Crystal  System  Method  Remark  Electronic reaction energy [eV]  Reaction free energy with each gas at 1 bar (200 °C) [eV]  Reaction free energy with each gas at 1 bar (300 °C) [eV]  Reaction free energy with each gas at 1 bar (400 °C) [eV]
reaction Cu(acac)2(g) → Cu(s) + 3/2 Hacac(g) + 1/2 CH2CO(g) + 1/2 C2H2(g) + 1/2 CO(g)  Hacac: acetylacetone (enol), acac: acetylacetonate  r²SCAN+rVV10//rev-vdW-DF2  this method missed its lab check, putting depositions too far uphill  2.09  0.34  0.02  -0.30